DFT results

Crystal & Method & Remark & Result \\
\hline
surface reaction SiH$_2$OH_ads → SiH$_2$_ads + OH_ads over Ru(10$\bar{1}$5) & harmonic transition-state theory on RPBE//rev-vdW-DF2 & a bond is so stretched that an adsorbate may be little more than its pieces; the barrier may be far too high, as the path may not begin at the reactant's lowest pose & log₁₀ of the forward rate constant k$_f$ (s⁻¹) at 200 °C 1.4; log₁₀ of the forward rate constant k$_f$ (s⁻¹) at 300 °C 3.3; log₁₀ of the forward rate constant k$_f$ (s⁻¹) at 400 °C 4.7 \\
reaction Mo(PhMe)2* → Mo(PhMe)* + PhMe* on Mo(110) & harmonic transition-state theory on optB88-vdW//rev-vdW-DF2 & the same calculation in rev-vdW-DF2 missed its lab check on barriers; the path may rise further; only an estimate, as no saddle converged & log₁₀ of the forward rate constant k$_f$ (s⁻¹) at 200 °C 0.0; log₁₀ of the forward rate constant k$_f$ (s⁻¹) at 300 °C 2.1; log₁₀ of the forward rate constant k$_f$ (s⁻¹) at 400 °C 3.5; lg(k$_{rev}$/s⁻¹) at 300 °C, site-normalised, unit coverages -25.7; log10 of the reaction probability per incident gas molecule at 300 °C 0.0 \\